DFT results

- Hf3Zr6Ti3Fe2Se4 [P31m, No. 157]: r²SCAN density 8.317 g/cm³, mean distance to the nearest neighbour 2.672 Å, lattice constant a 7.422 Å, lattice constant c 6.922 Å, mean distance from Hf to its 2 nearest neighbours 2.555 Å, mean distance from Ti to its 2 nearest neighbours 2.794 Å
- Sr4PtAg [P4/mmm], Hg substituting for Ag, 1 in 4: HSE (remark: doubtful: it includes the strain energy of another functional's geometry) substitution energy -0.43 eV
- Sr2Sb2Te [I4/mmm, No. 139]: r²SCAN (remark: doubtful) density of states within about 0.2 eV of the Fermi level 0.102 states/eV per atom
- Si2Se [Cmcm, No. 63], 2D slab, 1 monolayer: rVV10 cleavage energy 0.38 J/m2
- Ag2HPO4 [P3112, No. 151], substitutional Pb on the Ag site (5-fold site), substitution level 1/6: r2SCAN+rVV10 substitution energy -0.74 eV
- TaWMo2 [Immm, No. 71]: EAM (force field) (remark: without LO-TO splitting) top optical phonon 247 cm-1
- LaRuRhAs2 [I-4m2, No. 119], neutral La-on-Ru antisite, 25-atom supercell, referenced to the pure elements: GGA-PBEsol defect formation energy 0.98 eV
- Hf3NbC2Si2 [P3m1, No. 156], neutral Nb-on-Hf antisite (site 1 of 3), 32-atom supercell, referenced to the pure elements: optB88-vdW (remark: doubtful: it includes the strain energy of another functional's geometry) defect formation energy 0.55 eV
- rhombohedral LaAlO3 [R-3c, No. 167], substitutional Ti on the La site, substitution level 1/8: MS0 (remark: doubtful: it includes the strain energy of another functional's geometry) substitution energy 4.15 eV
- MgO, substitutional Au on the Mg site, substitution level 1/16: GGA-PBEsol net spin moment of the cell 0.999 μB, largest spin moment on one atom 0.491 μB
- TiGaF5 [C2/c, No. 15], substitutional Sc on the Ti site, substitution level 1/4: r²SCAN net spin moment of the cell 0.999 μB, largest spin moment on one atom 0.464 μB
- InGaAl4Sb4As2 [Cm]: GGA-PBEsol (remark: doubtful: the gap is so narrow that the bands may be crossed or inverted) calculated band gap 0.10 eV